DFT results

SnIrTe (space group P2_1/c); DFT-HSE06; calculated band gap: 0.40 eV
HgIn4Te2Se (space group P2/m); HSEsol; calculated band gap: 0.00 eV
Hg4TeSe2S (space group I-42m); DFT-HSE06; calculated band gap: 0.00 eV
BiIrSe (space group P2_13); DD-r2SCANH with spin-orbit coupling; calculated band gap: 0.84 eV
SrZn2As2 (space group P-3m1); DFT-HSE06; calculated band gap: 1.14 eV
GeTe2 (space group P6_3/mmc); r2SCAN+D4; calculated band gap: 0.00 eV [measured: GeTe2 (amorphous): optical gap = 0.85 eV (film, as-deposited by vacuum evaporation, Tauc plot)]
Mg2InAsN4 (space group Pmn2_1); G0W0 with spin-orbit coupling; calculated band gap: 3.29 eV
antiperovskite Ca3BiN (space group Pm-3m); G0W0 with spin-orbit coupling; calculated band gap: 1.07 eV